Crystal	System	Functional	Remark	Result
NH3* + F* → NH2* + HF* on NiAl(110) (Al/Ni termination)	-	r²SCAN+rVV10//rev-vdW-DF2	not checked against measurements	reaction energy for separately adsorbed reactants and products 1.25 eV
the reaction AlH(CH3)F* → AlH(CH3)* + F* on Al/Ir-terminated IrAl(110)	-	rev-vdW-DF2	this method puts whole depositions too far uphill; a bond is so stretched that an adsorbate may be little more than its pieces	reaction energy for separately adsorbed reactants and products 0.98 eV
surface step CH3C(CH3)N* + O* → CH3C(CH2)N* + OH* on the (0001) face of cobalt	-	r²SCAN+rVV10//rev-vdW-DF2	not checked against measurements	reaction energy for separately adsorbed reactants and products -0.11 eV
the reaction CH3C(CH2)C(CH2)(CH3)O* + O* → CH3C(CH2)(O)C(CH2)CH2* + OH* on Ru(10-11)	-	RPBE//rev-vdW-DF2	not checked against measurements	reaction energy for separately adsorbed reactants and products 0.29 eV
elementary step *RhCl3 + *H → *RhCl2 + *HCl on the Si-terminated RhSi(011) surface (MnP structure, b < a < c)	-	r²SCAN+rVV10//rev-vdW-DF2	this method puts whole depositions too far uphill	reaction energy for separately adsorbed reactants and products 0.58 eV
the reaction Ti(NH)I2* → Ti(NH)I* + I* on N/Ti-terminated TiN(100)	-	RPBE//rev-vdW-DF2	this method puts whole depositions too far uphill	reaction energy for separately adsorbed reactants and products 0.68 eV
the reaction IrH* + H* → Ir* + H2* on Ir(111)	-	RPBE//rev-vdW-DF2	this method puts whole depositions too far uphill	reaction energy for separately adsorbed reactants and products 0.89 eV
amorphous WO3 with 4.1 OH per nm² (a model of tungsten's native oxide), carrying the product of O-H* + MoO2Cl2 → O-MoO2Cl* + HCl	reaction MoO2Cl* + H2 → (MoO2Cl·H2)* (with its H-H bond parted), 1.46 nm² cell	rev-vdW-DF2//r²SCAN+rVV10	not checked against measurements; one patch of a glass that a learned potential made; the path was followed in a higher electronic state; the precursor's own reaction is doubtful	ΔE_rxn (separated reactants → adsorbed products) 0.06 eV